Calculated properties

We ran HSE on SnSi3O8 (P3m1) and found that its formation energy is -2.49 eV/atom. We ran r²SCAN on ZrNi6Si4 (P-6m2) and found that its formation energy is -0.67 eV/atom. When IrCo (R3m) is calculated with rev-vdW-DF2 (remark: not the ground state; doubtful: it includes the strain energy of another functional's geometry), the formation energy is 0.07 eV/atom. When a free-standing 2D crystal of Sc2BiSbTe6 (Cm) (number of layers: 1) is calculated with rev-vdW-DF2, the formation energy is -0.62 eV/atom. We ran r²SCAN on Ca3Pd4Bi2 (C2/m) and found that its formation energy is -0.71 eV/atom. When Y2HfP3 (I4/mmm) is calculated with SevenNet-l3i5 (machine-learned potential), the formation energy is -1.46 eV/atom. We ran r²SCAN on ScAuGa (Pnma) and found that its formation energy is -0.82 eV/atom. We ran OFR2 on BaIrP (Cmce) (remark: doubtful: it includes the strain energy of another functional's geometry) and found that its formation energy is -1.01 eV/atom. When MnTa2S6 (C2/m) is calculated with r2SCAN+D3(BJ), the formation energy is -1.09 eV/atom. When La3NdS4F4 (I4mm) is calculated with SevenNet-0 (machine-learned potential), the formation energy is -3.08 eV/atom. We ran HSE on Co5RuGe2Si (Amm2) (remark: doubtful: it relaxed to a cell whose proportions differ from the given one's by over 8%) and found that its formation energy is -0.26 eV/atom. We ran HSE on Ti2TaNbC2 (P3m1) and found that its formation energy is -0.72 eV/atom. When TiSnSb (Fddd) is calculated with PET-OMAD-S (machine-learned potential), the formation energy is -0.41 eV/atom. We ran rMS-RPBEl on MgCd2Se2Te (P3m1) (remark: doubtful: it includes the strain energy of another functional's geometry) and found that its formation energy is -0.74 eV/atom. We ran r²SCAN on Zr3Pd2Pt2As4 (Fmm2) and found that its formation energy is -0.88 eV/atom. We ran vdW-DF-C09 on a free-standing 2D crystal of Nb2CSe2 (P-3m1) (number of layers: 1) and found that its formation energy is -0.84 eV/atom. We ran PET-OMat-S (machine-learned potential) on VW4Si3 (I4/mcm) and found that its formation energy is -0.28 eV/atom. We ran DFT-LDA on SnGe3S4Se4 (P222) and found that its formation energy is -0.26 eV/atom. When InAlS2 (C2/m) is calculated with MS2 (remark: doubtful: it includes the strain energy of another functional's geometry), the formation energy is -0.88 eV/atom. We ran HSE on Sr2TiO3F2 (P4/nmm) and found that its formation energy is -3.51 eV/atom. When FeCo4Pt5 (Pmmm) is calculated with PET-OMat-S (machine-learned potential), the formation energy is -0.13 eV/atom. We ran PET-MAD-S 1.6 (machine-learned potential) on PtAuAgZn (P4mm) and found that its formation energy is -0.28 eV/atom. When Ca4Ag2BiSbS8 (C2/m) is calculated with HSE, the formation energy is -1.19 eV/atom. We ran PET-OMAD-S (machine-learned potential) on calcium nitride hydride (Fd-3m) and found that its formation energy is -0.89 eV/atom.